β-Si3N4(0001) with 6.0 NH2 and 6.0 NH per nm², band of the wag of NH2 bonded to Hf and Si (the lower in wavenumber of 2 such; one mode per cell) at the reacting site before the step N-HfCl2(NH2)* + NH3 → N-HfCl(NH2)2* + HCl (earlier: HfCl4 binds at N-H and loses Cl as HCl, then NH3 replaces the grafted group's Cl with NH2, releasing HCl), 1.5 nm² cell | r²SCAN+rVV10 (remark: such values missed their lab check in r2SCAN+rVV10) | harmonic frequency 859 cm^-1 | ω_harm (D in place of H) 667 cm^-1
hydroxylated α-Al2O3(0001) with a bridging OH density of 15.3 nm⁻², band of the rock of CH2 bonded to C and Zn (one mode per cell) at the reacting site after the step O-SiMe3* + ZnEt2 → O-ZnEt* + SiMe3Et (earlier: SiMe3(NMe2) binds at O-H and loses NMe2 as HNMe2), cell area 1.4 nm² | r²SCAN+rVV10 (remark: such values missed their lab check in r2SCAN+rVV10; the product may have lower forms) | harmonic frequency 630 cm^-1
amorphous InGaZnO4 with 6.9 OH per nm², band of the antisymmetric deformation of CH3 bonded to Si (4 modes per cell) at the reacting site before the step O-H* + O-SiMe2(NMe2)* → (O)2SiMe2* + HNMe2 (earlier: SiMe2(NMe2)2 binds at O-H and loses NMe2 as HNMe2), 1.2 nm² cell | GGA-PBEsol (remark: such values missed their lab check in r2SCAN+rVV10; one small patch, and a learned potential made the glass) | harmonic band position averaged over modes with intensities as weights 1378 cm^-1
bare Ru(0001) surface, band of the symmetric C-H stretch of CH2 bonded to C and three Ru (one mode per cell) at the reacting site after the step ZnEt* → Zn* + Et* (earlier: ZnEt2 dissociates at its bond to Et), cell area 1.0 nm² | r²SCAN+rVV10 (remark: such values missed their lab check in r2SCAN+rVV10; the product may have lower forms) | harmonic frequency 2380 cm^-1 | ω_harm (D in place of H) 1728 cm^-1
α-cristobalite SiO2(101) with 4.9 single silanols per nm², band of the C-H stretch of CH bonded to two C and Hf (8 modes per cell) at the reacting site after the step O-H* + Hf(MeCp)2Me(OMe) → O-Hf(MeCp)2Me* + MeOH, 1.6 nm² cell | GGA-PBEsol (remark: such values missed their lab check in r2SCAN+rVV10; the product may have lower forms) | harmonic band position averaged over modes with intensities as weights 3142 cm^-1
silicon (111) surface terminated with one OH group per outermost atom, gain peak (mostly the antisymmetric C-H stretch of CH3 bonded to Si) in the infrared difference spectrum (after less before, reacting groups only, field normal to the surface, 20 cm-1 line width) of the step O-H* + SiMe3(NMe2) → O-SiMe3* + HNMe2, cell area 1.2 nm² | r²SCAN+rVV10 (remark: an idealized termination; the product may have lower forms) | harmonic frequency 3097 cm^-1
monoclinic HfO2, Si_Hf–Ta_Hf, charge 0, C1 symmetry, local vibrational mode: the 2nd highest of 2, mainly a stretch of O-Si | r²SCAN (remark: its lab check passed, but had no case like this; may lie within the host's longitudinal optical band) | harmonic vibrational frequency 842 cm^-1 | harmonic frequency with the defect's ²⁸Si replaced by ³⁰Si 836 cm^-1
ZrHfO4 [Pc], Ti_Hf–H_i, polar orthorhombic phase, Hf and Zr in alternate (001) planes, charge -3, C1 symmetry, local vibrational mode: the highest of 3 | HSE06 at r²SCAN's lattice | harmonic vibrational frequency 1538 cm^-1
Ir(111) with a (2×2) O adlayer at quarter-monolayer coverage in fcc hollows, band of the bend of CH bonded to two C and Ir (mixed with the C-C stretch of CH bonded to two C and Ir; the highest in wavenumber of 6 such; one mode per cell) at the reacting site after the step RuCp2 → Ru(C5H5)* + C5H5*, cell area 1.0 nm² | r²SCAN+rVV10 (remark: such values missed their lab check in r2SCAN+rVV10; the product may have lower forms) | harmonic frequency 1371 cm^-1
4H-SiC(0001), with one OH on each top Si atom, band of the bend of OH bonded to Si (9 modes per cell) at the reacting site before the step O-H* + MoO2Cl2 → O-MoO2Cl* + HCl, 1.0 nm² cell | r²SCAN+rVV10 (remark: an idealized termination) | harmonic band position averaged over modes with intensities as weights 1049 cm^-1 | ω_harm (D in place of H) 775 cm^-1
A-La2O3, Al_La–N_O, charge +2, at a 4-fold site of O, C1 symmetry, local vibrational mode: the 2nd highest of 5 | PBEsol at r²SCAN's lattice (remark: its lab check passed, but had no case like this) | harmonic vibrational frequency 687 cm^-1
monoclinic ZrO2 [P21/c], C_O–La_Zr, charge +3, at a 3-fold site of O, C1 symmetry, local vibrational mode: the 3rd highest of 3 | r²SCAN (remark: its lab check passed, but had no case like this; the structure may be metastable in r2SCAN) | harmonic vibrational frequency 863 cm^-1 | vibrational frequency in the harmonic approximation with the defect's C labelled as ¹³C rather than ¹²C 858 cm^-1
bare Mo(110) surface, band of the skeletal bend at N bonded to two C and two Mo (mixed with the Mo-N stretch of N bonded to two C and two Mo; the lower in wavenumber of 2 such; one mode per cell) at the reacting site after the step NMe2* → MeN=CH2* + H* (earlier: NMe2 is adsorbed alone), cell area 1.1 nm² | rev-vdW-DF2 (remark: such values missed their lab check in r2SCAN+rVV10; the product may have lower forms) | harmonic frequency 379 cm^-1
cubic Y2O3 [Ia-3], Si_Y–V_O, charge +1, C1 symmetry, local vibrational mode: the 3rd highest of 3, mainly a stretch of O-Si | PBEsol at r²SCAN's lattice (remark: its lab check passed, but had no case like this; may lie within the host's longitudinal optical band) | harmonic vibrational frequency 627 cm^-1
AlN(10-10) fully covered with Al–OH and N–H groups (one adsorbate per top-layer Al or N), band of the bend of OH bonded to Al and Hf (the lower in wavenumber of 2 such; one mode per cell) at the reacting site after the step O-H* + HfCl4 → O-HfCl3* + HCl, cell area 0.9 nm² | r²SCAN+rVV10 (remark: the product may have lower forms; less sure, as it couples to atoms that were held) | harmonic frequency 644 cm^-1 | ω_harm (D in place of H) 469 cm^-1
GaN, Mn_Ga–Si_Ga, charge +1, Cs symmetry, local vibrational mode: the highest of 8, mainly a stretch of N-Si | HSE06 at r²SCAN's lattice | harmonic vibrational frequency 809 cm^-1